Simulation summary

α-cristobalite SiO<sub>2</sub>(101) surface with 4.9 single silanol groups per nm², band of the Si-O stretch of OH bonded to Hf and Si (mixed with the motion of the slab's own bonds; bend of OH bonded to Si; 2 modes per cell) at the reacting site after the step O-HfCl3* + N2H4 → O-HfCl2(NHNH2)* + HCl (earlier: HfCl4 binds at O-H and loses Cl as HCl), cell area 1.6 nm²
functional: DFT (PBEsol)
remark: such values missed their lab check in r2SCAN+rVV10; another conformer than in r2SCAN+rVV10; the product may have lower forms; less sure, as it couples to atoms that were held
mean harmonic wavenumber weighted by IR intensity: 804 cm^-1

otherwise hydrogen-terminated Si(111) surface, band of the antisymmetric B-H stretch of BH2 bonded to Si (one mode per cell) at the reacting site after the step BH3(g) → BH2* + H* (at two neighbouring top atoms (bare Si and bare Si)), cell area 1.2 nm²
functional: r2SCAN+rVV10
remark: the product may have lower forms
harmonic vibrational frequency: 2647 cm^-1
0→1 transition wavenumber (Morse oscillator estimate): 2547 cm^-1
harmonic wavenumber after deuteration (H → D): 1979 cm^-1

amorphous InGaZnO4 with 6.9 OH per nm², band of the Mo-Cl stretch of Cl bonded to Mo (mixed with the In-O stretch of OH bonded to Ga and In; one mode per cell) at the reacting site before the step O-MoO2Cl* + H2O → O-MoO2(OH)* + HCl (earlier: MoO2Cl2 binds at O-H and loses Cl as HCl), 1.2 nm² cell
functional: rev-vdW-DF2
remark: such values missed their lab check in r2SCAN+rVV10; one small patch, and a learned potential made the glass; less sure, as it couples to atoms that were held
harmonic vibrational frequency: 385 cm^-1

BN (F-43m), Mg on B's site next to interstitial H, charge -2, Cs symmetry, local vibrational mode: the highest of 3, mainly a stretch of B-H
functional: HSE06 at r2SCAN's lattice
remark: rough, as the stretch pulls hard on its neighbours
harmonic frequency: 2864 cm^-1

β-Si<sub>3</sub>N<sub>4</sub>(0001) functionalized with NH<sub>2</sub> at 6.0/nm² and NH at 6.0/nm², band of the Si-N stretch of NH2 bonded to Si (mixed with the motion of the slab's own bonds; 5 modes per cell) at the reacting site before the step N-H* + Hf(NMe2)4 → N-Hf(NMe2)3* + HNMe2, cell area 1.5 nm²
functional: r2SCAN+rVV10
remark: such values missed their lab check in r2SCAN+rVV10
mean harmonic wavenumber weighted by IR intensity: 834 cm^-1
harmonic wavenumber after deuteration (H → D): 791 cm^-1

m-HfO<sub>2</sub>, Cu–Si complex (Cu<sub>i</sub>–Si<sub>Hf</sub>), charge +2, C1 symmetry, local vibrational mode: the only one, mainly a stretch of O-Si
functional: HSE06 at r2SCAN's lattice
remark: its lab check passed, but had no case like this; may lie within the host's longitudinal optical band
harmonic frequency: 876 cm^-1

Ir(111), with a quarter layer of O in fcc hollows (2×2), band of the bend of CH bonded to two C and Pt (mixed with the bend of CH bonded to two C, Ir and Pt; the 2nd highest in wavenumber of 6 such; one mode per cell) at the reacting site after the step Pt(MeCp)Me3 → C9H15Pt* + H* (Pt(MeCp)Me3 dissociates at a C-H bond of the ring's methyl), 1.0 nm² cell
functional: r2SCAN+rVV10
remark: such values missed their lab check in r2SCAN+rVV10; the product may have lower forms
harmonic vibrational frequency: 1245 cm^-1
harmonic wavenumber after deuteration (H → D): 986 cm^-1

hydroxylated α-Al2O3(0001), with 15.3 bridging OH per nm², band of the bend of OH bonded to two Al (mixed with the Al-O stretch of OH bonded to two Al; the 3rd highest in wavenumber of 3 such; one mode per cell) at the reacting site after the step Ru(chd)(CO)3 → Ru(chd)(CO)2* + CO (chd = 1,3-cyclohexadiene), 1.4 nm² cell
functional: DFT (PBEsol)
remark: such values missed their lab check in r2SCAN+rVV10; the product may have lower forms; less sure, as it couples to atoms that were held
harmonic vibrational frequency: 651 cm^-1

Ru(0001) with 0.25 ML of O in hcp hollows, (2×2), gain peak (mostly the C-H stretch of CH3 bonded to C) in the infrared difference spectrum (after less before, reacting groups only, field normal to the surface, 20 cm-1 line width) of the step ZnEt2 → ZnEt* + Et*, cell area 1.0 nm²
functional: r2SCAN+rVV10
remark: such values missed their lab check in r2SCAN+rVV10; the product may have lower forms
harmonic vibrational frequency: 2638 cm^-1

hydroxylated hexagonal La<sub>2</sub>O<sub>3</sub>(0001) surface with 10.0 OH/nm², band of the O-H stretch of weakly hydrogen-bonded OH bonded to three La (the lower in wavenumber of 2 such; one mode per cell) at the reacting site before the step O-HfCl3* + H2O → O-HfCl2(OH)* + HCl (earlier: HfCl4 binds at O-H and loses Cl as HCl), cell area 1.2 nm²
functional: rev-vdW-DF2
remark: such values missed their lab check in r2SCAN+rVV10; one of several forms of this termination
harmonic vibrational frequency: 3537 cm^-1

4H-SiC (P6<sub>3</sub>mc), O–B complex (O<sub>i</sub>–B<sub>Si</sub>), 4H polytype, charge 0, C1 but nearly Cs symmetry, local vibrational mode: the 3rd highest of 3
functional: PBEsol at r2SCAN's lattice
remark: may lie within the host's longitudinal optical band
harmonic frequency: 986 cm^-1

bare GaN(10-10), band of the skeletal bend at N bonded to two C and Ga (mixed with the Ga-N stretch of N bonded to two C and Ga; skeletal bend at Ga bonded to four N; one mode per cell) at the reacting site after the step SiMe3(NMe2) → SiMe3* + NMe2*, cell area 1.0 nm²
functional: DFT (PBEsol)
remark: the product may have lower forms
harmonic vibrational frequency: 334 cm^-1

MgO (Fm-3m), B on Mg's site next to a vacancy of O, charge +2, Cs symmetry, local vibrational mode: the 2nd highest of 4
functional: HSE06 at r2SCAN's lattice
remark: its lab check passed, but had no case like this
harmonic frequency: 1172 cm^-1

clean Ge(001)-2×1, band of the wag of SiH2 bonded to Ge and Si (mixed with the twist of SiH2 bonded to Ge and Si; rock of SiH3 bonded to Si; one mode per cell) at the reacting site after the step Si2H6(g) → Si2H5* + H* (at neighbouring atoms of two dimers in one row (bare Ge and bare Ge)), 2.6 nm² cell
functional: rev-vdW-DF2
remark: the product may have lower forms
harmonic vibrational frequency: 635 cm^-1